DFT-LDA predicts that CaCrSe4 (I4_1/amd) (remark: doubtful: it includes the strain energy of another functional's geometry) has a ΔHf of -0.64 eV/atom.
SevenNet-0 (machine-learned potential) predicts that Hf2CP (P-3m1) has a ΔHf of -1.06 eV/atom.